Computed values

Mn3Sn2Se2 (space group R-3m), substitutional antimony impurity at the tin site (SbSn) (12-fold site), 1/8 substitution | MS-B86bl | average DOS within approximately ±0.4 eV of the Fermi level: 0.521 states/eV per atom | spin polarization P close to the Fermi level: 2.22 % | total spin moment per cell: 23.39 Bohr magnetons | maximum local spin moment: 2.131 Bohr magnetons
La6RhSb2 (space group P31m) | vdW-DF-cx | average DOS within approximately ±0.4 eV of the Fermi level: 1.226 states/eV per atom
Mg4In3Ga2 (space group C2/m), neutral indium vacancy (VIn) (next to 3 Ga, 2 In and 7 Mg), 36-atom supercell | GGA-PBEsol | average DOS within approximately ±0.4 eV of the Fermi level: 0.386 states/eV per atom
Mn2CrGeS6 (space group R3), neutral native germanium interstitial (Ge_{i}), 30-atom supercell | optB88-vdW | average DOS within approximately ±0.4 eV of the Fermi level: 0.565 states/eV per atom | spin polarization P close to the Fermi level: -56.25 % | total spin moment per cell: 16.01 Bohr magnetons | maximum local spin moment: 2.500 Bohr magnetons
ScZr12Zn3 (space group P4/mmm), substitutional hafnium impurity at the zirconium site (HfZr) (site 3 of 5), 1/24 substitution | r2SCAN+SOC | average DOS within approximately ±0.4 eV of the Fermi level: 1.001 states/eV per atom
Zr3TiIn3Se8 (space group R-3m), neutral neon interstitial defect (Ne_{i}), 30-atom supercell | MVS | average DOS within approximately ±0.4 eV of the Fermi level: 0.562 states/eV per atom
MgYAu4Al2 (space group R-3m) | r2SCAN meta-GGA | average DOS within approximately ±0.4 eV of the Fermi level: 0.357 states/eV per atom
Sr2AuAl (space group R3m), neutral Sr vacancy (site 2 of 2), 52-atom cell | BEEF-vdW | average DOS within approximately ±0.4 eV of the Fermi level: 0.839 states/eV per atom